compound & system & method & remark & result \\
\hline
a regular O atom near the interface of Si4O5N2 on Si(001) & 0.2 Å into the Si from interface 1, total charge +1, reaction: H in a bond of the channel → H on the interface's O & r²SCAN & one path at one site in one model; an end point may not be fully relaxed; more than one step, with one saddle converged; the reactants have a lower arrangement; not checked against measurements & forward barrier 0.88 eV \\
O-vacancy defect near the Al2O3–4H-SiC(0001) interface & 3.4 Å into the amorphous Al2O3 from interface 1, the Si face, (0001), of 4H-SiC against Al2O3, total charge +1, reaction: H in the O vacancy → the vacancy + H on a nearby anion & r²SCAN & one path at one site in one model; may include a change elsewhere in the stack; more than one step, with one saddle converged; not checked against measurements & forward barrier 2.95 eV \\
SiO2 on Si0.75Ge0.25(110) strained to Si & Si dangling bond (backed by three Si, a centre of the Pb family) near the interface, 0.7 Å into the Si0.75Ge0.25 from interface 2, total charge -1, reaction: Si-H + H in a bond of the channel → bare Si + H2 & r²SCAN & one path at one site in one model; the bonds that change differ from those named; a lower spin state wasn't relaxed; the same calculation in HSE06 missed its lab check & forward barrier 0.89 eV; reverse barrier 1.08 eV \\
near-interface Si dangling bond with Si-Ge, Si-O and Si-Si back bonds in the stack of SiO2 on Si0.5Ge0.5(001) biaxially strained to match Si & 0.7 Å into the Si0.5Ge0.5 from interface 2, total charge 0, reaction: Si-H + H′2 → Si-H′ + HH′ & HSE06 & one path at one site in one model; the reactants have a lower arrangement; this method missed its lab check & forward barrier 1.57 eV \\
dangling bond of Ge3≡Ge• type near the Ge(001)/GeO2 interface & 0.9 Å into the Ge from interface 1, total charge 0, reaction: Ge-H → bare Ge + H in a nearby bond & HSE06 & one path at one site in one model; not checked against measurements & forward barrier 2.04 eV; reverse barrier 0.75 eV; reaction energy (final less initial state) 1.28 eV \\
Si dangling-bond defect of the Si_2O≡Si type near the interface of SiO2 on Si(001) & 1.2 Å into the Si from interface 1, total charge 0, reaction: Si-H + NH3 → Si-NH2 + H2 & HISS & one path at one site in one model; not checked against measurements & forward barrier 0.93 eV; reverse barrier 1.05 eV; reaction energy (final less initial state) -0.12 eV \\
a regular O atom near the interface of nitrided SiO2 on the polar faces of 4H-SiC & 1.5 Å into the amorphous SiO2 from interface 2, the C face, (000-1), of 4H-SiC against nitrided SiO2, total charge +1, reaction: H in a bond of the channel → H on the interface's O & HSE06 & one path at one site in one model; not checked against measurements & forward barrier 0.52 eV; reverse barrier 1.65 eV; reaction energy (final less initial state) -1.13 eV \\
a Ge dangling bond (backed by two Ge and one Si) near the interface of SiO2 on relaxed Si0.25Ge0.75(001) & 0.5 Å into the Si0.25Ge0.75 from interface 2, total charge 0, reaction: Ge• + HF → Ge-F + H & HISS & one path at one site in one model; a route with other bond changes is lower; not checked against measurements & forward barrier 2.14 eV; reverse barrier 0.70 eV \\